Simulation summary

With TASK, we obtain for P substituting for Si in a sheet of SiC (2.78% P) an ionization energy of 2.9 eV.
Calculations on the PbO2(1 1 0) surface (I4/m) (slab thickness = 15.9 Å) with hybrid DFT (HSE06) yield an ionization energy of 8.6 eV.
Calculations on a 2D sheet of IrSF (P3m1) (number of layers: 1) with MS2 (remark: doubtful) yield an ionization energy of 5.9 eV.
Calculations on the t-HfO2(1 0 1) surface (slab thickness = 14.6 Å) with HISS+SOC yield an ionization energy of 8.4 eV.